Ag2IrO4 (C2/m) | r²SCAN | m(Ir): 0.32 μB
C30H22Co2N4O10 (P-1) | r²SCAN+rVV10 | m(Co): 2.51 μB
IrO12Rb2Te3 (C2/m) | r²SCAN | m(Ir): 0.46 μB
As4CoNi3Y2 (P-4m2) | r²SCAN | m(Co): 1.39 μB
C12H38CuO14S8 (P-1) | r²SCAN+rVV10 | m(Cu): 0.69 μB
CoFeIr2Mg2Ta2 (P-4m2) | r²SCAN | m(Ta): 0.11 μB | m(Fe): -1.80 μB | m(Co): 1.47 μB
CuFeLa2O6 (R-3) | r²SCAN+U | m(Cu): -0.90 μB | m(Fe): 3.76 μB | m(O): -0.04 μB
NpP (Fm-3m) | r²SCAN | m(Np): 3.52 μB | m(P): -0.12 μB [expt.: ordered moment = 2.3 μB (NaCl type, for Np, larger of two moments in 3+3- structure)]
Egyptian blue (CaCuO10Si4) | r²SCAN+U | m(Cu): 0.74 μB
FeSb3Ti5 (P6_3/mcm) | r²SCAN | m(Fe): 2.51 μB | m(Sb): 0.04 μB
PdSnTi2 (P4/mmm) | r²SCAN | m(Ti): 0.88 μB | m(Pd): 0.09 μB
Cs2PuBr4F2 (P-1) | r²SCAN+U | m(Pu): 3.48 μB
FeLa4Sn (Immm) | r²SCAN | m(Fe): 2.25 μB | m(Sn): -0.04 μB
Ga2HfZr2 (P4/mbm) | r²SCAN | m(Hf): 0.26 μB | m(Zr): 0.14 μB
Li2La3CmSb2O12 (P1) | r²SCAN | site-projected magnetic moment of curium: 6.42 μB
N6PuSr3U2 (C2/m) | r²SCAN | m(U): 1.12 μB | m(Pu): 4.33 μB
MnNiP2Sr (I-4m2) | r²SCAN | m(Mn): 3.16 μB | m(Ni): -0.25 μB | m(P): -0.10 μB
La3VO5(OH)3 (P21/m) | r²SCAN+U | m(V): 0.72 μB
Ba2CeO6Pu (P2_1/c) | r²SCAN | m(Ce): 0.06 μB | m(Pu): 3.53 μB
Fe5PtRh2 (I4/mmm) | r²SCAN | m(Rh): 1.07 μB | m(Pt): 0.58 μB
Co3Ni2Pt2 (C2/m) | r²SCAN | m(Ni): 0.82 μB | m(Pt): 0.37 μB
ZnCr2VO6 (P1) | r²SCAN+U | m(V): 0.85 μB
AgEuMo2O8 (I-4) | r²SCAN | m(Ag): -0.07 μB | m(Eu): 6.07 μB
LaYSc3 (C2/m) | r²SCAN | m(Y): 0.09 μB